DFT results

| Formula | Space group | Case | Functional | Remark | Surface formation energy [J/m^2] |
|---|---|---|---|---|---|
| ScAuIn | P-6m2 | (11-20) surface, 9.3 Å film | HISS | doubtful: it includes the strain energy of another functional's geometry | 1.32 |
| Nb₃WCN₃ (112̄0) | #156 | 7.3 Å slab | MACE-MPA-0 (machine-learned potential) | - | 2.28 |
| MgLaGa₂Al (100) | #119 | 10.8 Å slab | rev-vdW-DF2 | doubtful: it includes the strain energy of another functional's geometry | 1.17 |
| TaIr₂Cu (100) | #139 | 4.0 Å slab | r²SCAN+SOC | doubtful: it includes the strain energy of another functional's geometry | 2.92 |
| Y₂Au₂Bi (100) | #127 | 7.9 Å slab | optB88-vdW | doubtful: it includes the strain energy of another functional's geometry | 1.12 |
| Sc₄SbTe₃ (100) | #139 | 8.7 Å slab | HISS | doubtful: it includes the strain energy of another functional's geometry | 0.41 |
| Pt₄Cu₃Sn (100) | #139 | 10.0 Å slab | r2SCAN meta-GGA | - | 1.76 |
| Zn₃S₂Se (101̄0) | #157 | 17.3 Å slab | HSE06 hybrid DFT | - | 0.35 |